{"formula": "Ti4TaFe5", "sg": "P4/mmm", "xc": "DFT (r2SCAN)", "remark": "doubtful; without LO-TO splitting", "highest phonon wavenumber at q = 0 (without LO–TO splitting) [cm-1]": 376}
{"formula": "InAlBSb3", "sg": "Imm2", "xc": "DFT (PBEsol)", "remark": "without LO-TO splitting", "highest phonon wavenumber at q = 0 (without LO–TO splitting) [cm-1]": 477}
{"formula": "Pb5STe4", "sg": "R-3m", "xc": "PET-OMat-S (machine-learned potential)", "remark": "without LO-TO splitting", "highest phonon wavenumber at q = 0 (without LO–TO splitting) [cm-1]": 188}
{"formula": "Ti2Sn3S6Se4", "sg": "C2/m", "xc": "rVV10", "remark": "without LO-TO splitting", "highest phonon wavenumber at q = 0 (without LO–TO splitting) [cm-1]": 355}
{"formula": "InAlSe2", "sg": "C2/c", "xc": "MACE-MPA-0 (machine-learned potential)", "remark": "without LO-TO splitting", "highest phonon wavenumber at q = 0 (without LO–TO splitting) [cm-1]": 381}
{"formula": "Hf2Ta2CN3", "sg": "P-3m1", "xc": "PET-OMat-S (machine-learned potential)", "remark": "without LO-TO splitting", "highest phonon wavenumber at q = 0 (without LO–TO splitting) [cm-1]": 702}
{"formula": "Tl2WBr6", "sg": "I4/m", "xc": "DFT (PBEsol)", "remark": "without LO-TO splitting", "highest phonon wavenumber at q = 0 (without LO–TO splitting) [cm-1]": 216}
{"formula": "In4GaTe4Se", "sg": "Imm2", "xc": "PET-OMAD-S (machine-learned potential)", "remark": "without LO-TO splitting", "highest phonon wavenumber at q = 0 (without LO–TO splitting) [cm-1]": 132}
{"formula": "Ga5P4Sb", "sg": "I-4", "xc": "DFT (PBEsol)", "remark": "without LO-TO splitting", "highest phonon wavenumber at q = 0 (without LO–TO splitting) [cm-1]": 375}
{"formula": "BaZrP2", "sg": "R-3m", "xc": "DFT (PBEsol)", "remark": "without LO-TO splitting", "highest phonon wavenumber at q = 0 (without LO–TO splitting) [cm-1]": 311}
{"formula": "Sc5RhIn4", "sg": "P4/mmm", "xc": "PET-OMat-S (machine-learned potential)", "remark": "without LO-TO splitting", "highest phonon wavenumber at q = 0 (without LO–TO splitting) [cm-1]": 260}
{"formula": "CaAu2GaAl", "sg": "I-4m2", "xc": "SevenNet-0 (machine-learned potential)", "remark": "without LO-TO splitting", "highest phonon wavenumber at q = 0 (without LO–TO splitting) [cm-1]": 193}
{"formula": "mu-Nb7Fe6", "xc": "DFT (PBEsol)", "remark": "without LO-TO splitting", "highest phonon wavenumber at q = 0 (without LO–TO splitting) [cm-1]": 321}
{"formula": "Ag2In2Sn", "sg": "P4/mbm", "xc": "MACE-MPA-0 (machine-learned potential)", "remark": "without LO-TO splitting", "highest phonon wavenumber at q = 0 (without LO–TO splitting) [cm-1]": 138}
{"formula": "Ta5Mo4", "sg": "I4/mmm", "xc": "PET-OMat-S (machine-learned potential)", "remark": "without LO-TO splitting", "highest phonon wavenumber at q = 0 (without LO–TO splitting) [cm-1]": 237}
{"formula": "ScAg8", "sg": "I4/mmm", "xc": "PET-OMat-S (machine-learned potential)", "remark": "without LO-TO splitting", "highest phonon wavenumber at q = 0 (without LO–TO splitting) [cm-1]": 198}
{"formula": "Hg3S2Se", "sg": "Cc", "xc": "SevenNet-l3i5 (machine-learned potential)", "remark": "without LO-TO splitting", "highest phonon wavenumber at q = 0 (without LO–TO splitting) [cm-1]": 257}
{"formula": "Ba4Ga", "sg": "I4/m", "xc": "PET-MAD-S 1.6 (machine-learned potential)", "remark": "without LO-TO splitting", "highest phonon wavenumber at q = 0 (without LO–TO splitting) [cm-1]": 109}
{"formula": "In4AlP4As", "sg": "I-4m2", "xc": "DFT (PBEsol)", "remark": "without LO-TO splitting", "highest phonon wavenumber at q = 0 (without LO–TO splitting) [cm-1]": 399}
{"formula": "Hf3VAl2C2", "sg": "P3m1", "xc": "PET-OMat-S (machine-learned potential)", "remark": "without LO-TO splitting", "highest phonon wavenumber at q = 0 (without LO–TO splitting) [cm-1]": 623}
{"formula": "Y3Pd2", "sg": "P4/mbm", "xc": "MEAM (force field)", "remark": "without LO-TO splitting", "highest phonon wavenumber at q = 0 (without LO–TO splitting) [cm-1]": 195}
{"formula": "TaMnRuGa", "sg": "F-43m", "xc": "PET-OMat-S (machine-learned potential)", "remark": "without LO-TO splitting", "highest phonon wavenumber at q = 0 (without LO–TO splitting) [cm-1]": 230}
{"formula": "Zr4CSb2As", "sg": "P-3m1", "xc": "DFT (PBEsol)", "remark": "without LO-TO splitting", "highest phonon wavenumber at q = 0 (without LO–TO splitting) [cm-1]": 461}
{"formula": "SrMoF6", "sg": "Fm-3m", "xc": "DFT (PBEsol)", "remark": "without LO-TO splitting", "highest phonon wavenumber at q = 0 (without LO–TO splitting) [cm-1]": 633}